Computed values

| Crystal | Space group | Case | Theory | Remark | Result |
|---|---|---|---|---|---|
| SiO2 film on the Si(001) substrate in model 2 | - | O atom (bonded to 2 Si at 1.62 to 1.64 Å with an angle of 133°; 2.6 Å from the defect's centre; 1.5 Å into the amorphous SiO2 from the interface) at interstitial H (charge 0; spin moment 1 μB; 0.1 Å into the Si from the interface) in a stack | r2SCAN ΔSCF on HSE06 geometries | atoms' shifts narrowly missed their lab check; one small model of the interface; the mean of any spin-split line | core-level O 1s binding-energy shift (relative to the mean line inside the amorphous SiO2 without the defect) -0.57 eV |
| layer of (001)-oriented m-HfO2 with an amorphous SiO2 underlayer | - | O atom (bonded to 3 Si at 1.79 to 1.80 Å; 4.9 Å from the defect's centre; 4.7 Å into the amorphous SiO2 from the interface) at an O vacancy (charge +2; 2.0 Å into the amorphous SiO2 from the interface) in a stack | HSE06 ΔSCF | atoms' shifts narrowly missed their lab check; one small model of the interface; atoms move off their sites; includes this model's interface dipole | core-level O 1s binding-energy shift (relative to the mean line inside the monoclinic HfO2 without the defect) 4.61 eV |
| amorphous In-Ga-Zn oxide (In:Ga:Zn = 5:1:3) | - | O atom (neighbours Ga at 1.86 Å (which has 4 O), In at 2.11 Å (5 O), In at 2.29 Å (5 O), In at 2.53 Å (6 O); 2.48 Å from the defect) at interstitial H (charge -1; as H on metal; nearest metals Zn at 1.7 Å, In at 1.9 Å, Zn at 2.5 Å, Ga at 2.9 Å and In at 3.2 Å) | r2SCAN ΔSCF | not checked against measurements; a learned potential made the glass; usually not the lowest form at this charge; without the cell's charged background, about 0.2 eV higher per unit of positive charge | core-level O 1s binding-energy shift (relative to its element's mean in the defect-free film) 0.24 eV |
| TiN(111), with a full layer of NH in the places of the next N | - | O atom (in HO2; bonded to O, and to Ti of the surface) of reacted O3 (split into HO2 (with H from the slab, on Ti) and O (on Ti)), coverage 1.08 per nm² | RPBE ΔSCF on r2SCAN+rVV10 geometries | not checked against measurements; an idealized termination; other products may be lower | core-level O 1s binding-energy shift (relative to O bonded to 2 O in gaseous O3, after adding the adsorbate-free surface's work function) -13.79 eV |
| amorphous In-Ga-Zn oxide (In:Ga:Zn = 3:2:1) | - | O atom (neighbours In at 2.02 Å (which has 4 O), In at 2.09 Å (5 O), In at 2.16 Å (5 O); 2.61 Å from the defect) at an O vacancy (charge 0; the missing O was bonded to 1 In, 1 Ga and 1 Zn; nearest metals Zn at 1.6 Å, Ga at 1.6 Å, In at 2.2 Å, Ga at 3.2 Å and Ga at 3.7 Å) | LAK ΔSCF on r2SCAN geometries | not checked against measurements; a learned potential made the glass | core-level O 1s binding-energy shift (relative to its element's mean in the defect-free film) -0.18 eV |
| a-In–Ga–Zn–O with cation ratio In:Ga:Zn = 1:3:2 | - | O atom (neighbours Ga at 1.84 Å (which has 4 O), Ga at 1.90 Å (5 O), In at 2.11 Å (5 O); 2.9 Å from the defect) at an O vacancy (charge +2; the missing O was bonded to 2 Ga and 1 Zn; nearest metals Ga at 1.9 Å, Zn at 2.6 Å, Ga at 2.6 Å, Ga at 3.3 Å and Zn at 3.4 Å) | HSE06 ΔSCF on r2SCAN geometries | not checked against measurements; a learned potential made the glass; without the cell's charged background, about 0.2 eV higher per unit of positive charge | core-level O 1s binding-energy shift (relative to its element's mean in the defect-free film) 0.12 eV |
| amorphous In-Zn oxide (In:Zn = 1:3) | - | O atom (neighbours Zn at 1.96 Å (which has 4 O), Zn at 1.97 Å (3 O), Zn at 2.06 Å (5 O), In at 2.18 Å (4 O); 2.49 Å from the defect) at an O vacancy holding one H (charge -1; as H on metal; the missing O was bonded to 1 In and 3 Zn; nearest metals In at 1.7 Å, Zn at 1.9 Å, Zn at 2.0 Å, Zn at 2.2 Å and Zn at 3.1 Å) | LAK ΔSCF on r2SCAN geometries | not checked against measurements; a learned potential made the glass; it may ionize in a larger cell; metals trap two of the electrons, and in HSE06 such forms are almost never as stable as charge +1; without the cell's charged background, about 0.2 eV higher per unit of positive charge | core-level O 1s binding-energy shift (relative to its element's mean in the defect-free film) -0.38 eV |
| Al2O3 on (0001) Al0.25Ga0.75N | - | O atom (bonded to 4 Al at 1.89 to 2.03 Å; 2.3 Å from the defect's centre; 3.1 Å into the amorphous Al2O3 from the interface at the N face (000-1) of Al0.25Ga0.75N) at an O vacancy (charge +2; 1.7 Å into the amorphous Al2O3 from the interface at the N face (000-1) of Al0.25Ga0.75N) in a stack | HSE06 ΔSCF | atoms' shifts narrowly missed their lab check; one small model of the interface; the glass has partly ordered; includes a wider rearrangement of the stack | core-level O 1s binding-energy shift (relative to the mean line inside the amorphous Al2O3 without the defect) 2.47 eV |
| a-In–Ga–Zn–O with cation ratio In:Ga:Zn = 2:3:1 | - | O atom (neighbours Ga at 1.83 Å (which has 3 O), Ga at 1.85 Å (4 O), Ga at 1.87 Å (5 O); 2.45 Å from the defect) at interstitial H (charge -1; as H on metal; nearest metals Ga at 1.6 Å, Ga at 2.3 Å, Ga at 2.5 Å, Ga at 2.7 Å and Ga at 3.0 Å) | LAK ΔSCF on r2SCAN geometries | not checked against measurements; a learned potential made the glass; usually not the lowest form at this charge; without the cell's charged background, about 0.2 eV higher per unit of positive charge | core-level O 1s binding-energy shift (relative to its element's mean in the defect-free film) -0.11 eV |
| SiO2 on Si0.75Ge0.25(110) pseudomorphic to Si | - | O atom (bonded to 2 Si at 1.61 to 1.62 Å with an angle of 131°; 2.6 Å from the defect's centre; 5.3 Å into the amorphous SiO2 from the interface) at an O dangling bond (backed by one Si) with F in place of the O (charge 0; 5.8 Å into the amorphous SiO2 from the interface) in a stack | r2SCAN ΔSCF on HSE06 geometries | atoms' shifts narrowly missed their lab check; one small model of the interface | core-level O 1s binding-energy shift (relative to the same atom without the defect) 0.27 eV |
| a-Al2O3 on a-InGaZn4O7 | - | O atom (bonded to 1 H at 0.96 Å, 1 Al at 1.90 Å and 1 In at 2.26 Å; bonded to the added H; 1.2 Å into the amorphous Al2O3 from the interface) at an O vacancy with added 2 H (charge +2; 0.1 Å into the amorphous Al2O3 from the interface) in a stack | PBEsol ΔSCF on HSE06 geometries | atoms' shifts narrowly missed their lab check; one small model of the interface; includes a wider rearrangement of the stack; atoms move off their sites | core-level O 1s binding-energy shift (relative to the mean line inside the amorphous Al2O3 without the defect) 1.32 eV; initial-state part of the O 1s shift (relative to the mean line inside the amorphous Al2O3 without the defect) 1.53 eV; final-state (screening) part of the O 1s shift (relative to the mean line inside the amorphous Al2O3 without the defect) -0.21 eV |
| a-InZnO (In:Zn = 1:2) | - | O atom (of a hydroxyl; neighbours Zn at 2.01 Å (which has 5 O), In at 2.16 Å (6 O); H at 0.971 Å; 0.97 Å from the defect) at interstitial H (charge -1; as a hydroxyl; nearest metals Zn at 2.2 Å, In at 2.5 Å, Zn at 2.5 Å, Zn at 2.6 Å and Zn at 2.7 Å) | r2SCAN ΔSCF | a learned potential made the glass; it may ionize in a larger cell; metals trap two of the electrons, and in HSE06 such forms are almost never as stable as charge +1; includes a lasting rearrangement of the glass; without the cell's charged background, about 0.2 eV higher per unit of positive charge | core-level O 1s binding-energy shift (relative to its element's mean in the defect-free film) 0.77 eV |
| a-GaZnO (Ga:Zn = 2:1) | - | O atom (neighbours Ga at 1.85 Å (which has 4 O), Zn at 1.91 Å (5 O), Zn at 1.96 Å (4 O); 2.95 Å from the defect) at interstitial H (charge -1; as H on metal; nearest metals Ga at 1.7 Å, Zn at 1.8 Å, Ga at 2.2 Å, Zn at 3.0 Å and Ga at 3.1 Å) | HSE06 ΔSCF on r2SCAN geometries | not checked against measurements; a learned potential made the glass; usually not the lowest form at this charge; without the cell's charged background, about 0.2 eV higher per unit of positive charge | core-level O 1s binding-energy shift (relative to its element's mean in the defect-free film) -0.80 eV |
| Al2O3 on 4H-SiC(0001) | - | O atom (bonded to 3 Al at 1.90 to 1.93 Å; 2.5 Å from the defect's centre; 2.1 Å into the amorphous Al2O3 from the interface at the C face (000-1) of 4H-SiC) at an O vacancy (charge 0; 2.1 Å into the amorphous Al2O3 from the interface at the C face (000-1) of 4H-SiC) in a stack | PBEsol ΔSCF on HSE06 geometries | atoms' shifts narrowly missed their lab check; one small model of the interface | core-level O 1s binding-energy shift (relative to the same atom without the defect) -0.11 eV; initial-state part of the O 1s shift (relative to the same atom without the defect) 0.14 eV; final-state (screening) part of the O 1s shift (relative to the same atom without the defect) -0.25 eV |
| hydroxylated hexagonal La2O3(0001), with 10.0 OH per nm² | - | surface O atom (bonded to H and 2 La, and to Ta of the adsorbate; donating an H bond to O; 0.1 Å below the adsorbate-free surface's top heavy atom) beside the adsorbed product of the step O-H* + O-Ta(NMe2)4* → (O)2Ta(NMe2)3* + HNMe2 (earlier: Ta(NMe2)5 binds at O-H and loses NMe2 as HNMe2), coverage 0.83 per nm² | PBEsol ΔSCF on r2SCAN+rVV10 geometries | its lab check passed, but had no case like this; one of several forms of this termination; the surface is metastable, as it has a lower form; the substrate's O line converged slowly; the product may have lower forms; a little less sure, as it converged slowly | core-level O 1s binding-energy shift (relative to the substrate's own line) 2.36 eV |
| HfO2-on-SiO2 dielectric stack on the (110) surface of silicon | - | O atom (bonded to 1 Si at 1.62 Å and 1 Hf at 1.95 Å with an angle of 144°; 4.9 Å from the defect's centre; 2.0 Å into the amorphous SiO2 from the SiO2/HfO2 interface nearest the channel's upper face) at an O vacancy (charge 0; 0.6 Å into the amorphous SiO2 from the SiO2/HfO2 interface nearest the channel's upper face) in a stack | HSE06 ΔSCF | atoms' shifts narrowly missed their lab check; one small model of the interface | core-level O 1s binding-energy shift (relative to the mean line inside the amorphous SiO2 on the channel's upper face without the defect) -1.13 eV |
| a-In–Ga–Zn–O with cation ratio In:Ga:Zn = 2:1:1 | - | random atom, defects: none | HSE06 ΔSCF on r2SCAN geometries | not checked against measurements; a learned potential made the glass | core-level O 1s binding-energy shift (relative to its element's mean in the defect-free film, mean over 64 sites) 0.00 eV; core-level O 1s binding-energy shift (relative to its element's mean in the defect-free film, lowest of 64 sites) -0.75 eV; core-level O 1s binding-energy shift (relative to its element's mean in the defect-free film, highest of 64 sites) 1.03 eV; scatter (1σ) of the core-level O 1s binding-energy shift (over 64 sites) 0.38 eV |
| a-In–Ga–Zn–O with cation ratio In:Ga:Zn = 1:4:1 | - | O atom (neighbours Ga at 1.85 Å (which has 4 O), Ga at 1.87 Å (4 O), In at 2.28 Å (6 O); 2.49 Å from the defect) at an O vacancy (charge 0; the missing O was bonded to 2 Ga and 1 Zn; nearest metals Ga at 1.6 Å, Zn at 1.7 Å, Ga at 2.2 Å, Ga at 2.6 Å and In at 3.3 Å) | HSE06 ΔSCF on r2SCAN geometries | not checked against measurements; a learned potential made the glass | core-level O 1s binding-energy shift (relative to its element's mean in the defect-free film) -0.14 eV |
| ordered Hf0.5Zr0.5O2 | Pc, No. 7 | lanthanum–nitrogen complex (La_Hf–N_O), polar orthorhombic phase, Hf and Zr in alternate (001) planes, charge +2, on the O site with 2 Hf at 2.12 to 2.24 Å and 2 Zr at 2.15 to 2.26 Å, atom: O with 1 Hf at 2.08 Å, 2 Zr at 2.12 to 2.22 Å, 1 La at 2.48 Å and 1 N at 2.66 Å, 2.5 Å from the defect | HSE06 ΔSCF on r2SCAN geometries | such values missed their lab check | core-level O 1s binding-energy shift (relative to the same site in the perfect crystal) 0.33 eV; core-level O 1s binding-energy shift (relative to the mean over O's sites in the perfect crystal) 0.57 eV |
| non-crystalline Ga2O3 | - | O atom (neighbours Ga at 1.89 Å (which has 4 O), Ga at 1.93 Å (4 O), Ga at 1.98 Å (4 O); 2.02 Å from the defect) at an O vacancy (charge +2; the missing O was bonded to 3 Ga; nearest metals Ga at 2.3 Å, Ga at 2.3 Å, Ga at 2.5 Å, Ga at 3.1 Å and Ga at 3.1 Å) | LAK ΔSCF on r2SCAN geometries | not checked against measurements; a learned potential made the glass; without the cell's charged background, about 0.2 eV higher per unit of positive charge | core-level O 1s binding-energy shift (relative to its element's mean in the defect-free film) 0.56 eV |
| In0.5Ga0.5As(110) (clean surface) | - | O atom (bonded to O, and to As of the surface) of intact adsorbed O2, at a coverage of 0.69/nm² | HSE06 ΔSCF on r2SCAN+rVV10 geometries | not checked against measurements; the alloy is an ordered stand-in; a bond of the surface opens; less sure, as electrons probably drifted into a level that the hole pulls down | core-level O 1s binding-energy shift (relative to O bonded to 2 H in gaseous H2O) -3.31 eV |
| amorphous Ta2O5 bearing 4.7 OH groups per square nanometer | - | O atom (in C4H14N2OZr; bonded to H and Zr; accepting an H bond from O, donating an H bond to O) of the adsorbed product of the step O-Zr(NMe2)3* + H2O → O-Zr(NMe2)2(OH)* + HNMe2 (earlier: Zr(NMe2)4 binds at O-H and loses NMe2 as HNMe2), at a coverage of 0.79/nm² | r2SCAN ΔSCF on r2SCAN+rVV10 geometries | not checked against measurements; one small patch, and a learned potential made the glass; the surface is metastable, as it has a lower form; one NMe2 had taken a further hydrogen beforehand, which the equation doesn't show; the product may have lower forms | core-level O 1s binding-energy shift (relative to O bonded to 2 H in gaseous H2O) -3.88 eV; initial-state part of the O 1s shift (relative to O bonded to 2 H in gaseous H2O) -0.33 eV; final-state (screening) part of the O 1s shift (relative to O bonded to 2 H in gaseous H2O) -3.55 eV |
| amorphous Al2O3 on amorphous In3GaZn2O8 | - | O atom (bonded to 2 Al at 1.75 to 1.77 Å and 1 Ga at 2.17 Å; 4.9 Å from the defect's centre; 1.8 Å into the amorphous Al2O3 from the interface) at an O vacancy (charge 0; 2.8 Å into the amorphous In3GaZn2O8 from the interface) in a stack | HSE06 ΔSCF | atoms' shifts narrowly missed their lab check; one small model of the interface; includes a wider rearrangement of the stack | core-level O 1s binding-energy shift (relative to the mean line inside the amorphous Al2O3 without the defect) -0.10 eV |
| a-InGaO (In:Ga = 3:1) | - | O atom (of a hydroxyl; neighbours Ga at 2.05 Å (which has 5 O), In at 2.20 Å (6 O), In at 2.47 Å (5 O); H at 1.000 Å; 1.0 Å from the defect) at interstitial H (charge +1; as a hydroxyl; nearest metals Ga at 2.4 Å, In at 2.6 Å, In at 2.7 Å, In at 2.9 Å and In at 3.1 Å) | r2SCAN ΔSCF | a learned potential made the glass; without the cell's charged background, about 0.2 eV higher per unit of positive charge | core-level O 1s binding-energy shift (relative to its element's mean in the defect-free film) 1.21 eV |
| interface model of orthorhombic Hf0.5Zr0.5O2(100) on a-Al2O3 | - | O atom (bonded to 3 Al at 1.78 to 1.83 Å; 2.6 Å from the defect's centre; 2.3 Å into the amorphous Al2O3 from the interface) at an O vacancy (charge 0; at the interface) in a stack | r2SCAN ΔSCF on HSE06 geometries | atoms' shifts narrowly missed their lab check; one small model of the interface; the alloy is an ordered stand-in | core-level O 1s binding-energy shift (relative to the same atom without the defect) -0.02 eV |
| AlN(0001) with 3/4 ML of F (1 ML = one per top-layer Al atom) | - | O atom (bonded to 2 H, and to Al of the surface; donating 2 H bonds to F) of intact adsorbed H2O, at a coverage of 1.00/nm² | PBEsol ΔSCF on r2SCAN+rVV10 geometries | not checked against measurements; the slab has an unscreened polarization field; a bond of the surface opens | core-level O 1s binding-energy shift (relative to O bonded to 2 H in gaseous H2O) 0.49 eV |